Simulation summary

Compound; Theory; Remark; Surface stress change [N/m]
CF3/Ge(111); LDA; counted from the hydrogen-terminated face; -2.49